{"compound": "GeSi2O6", "space_group": "C2", "system": "+3% [010]/[100] shear strain", "method": "PET-OMat-S (machine-learned potential)", "E_strained − E_unstrained [meV/atom]": 1.159, "σ_shear [GPa]": 0.911}